DFT results

crystal  space group  case  functional  net magnetic moment μ [Bohr magnetons per atom]
calcium osmium bismuth oxide (Ca<sub>2</sub>OsBiO<sub>6</sub>)  R-3, #148  -3% biaxial strain in the (0001) plane  LDA  0.3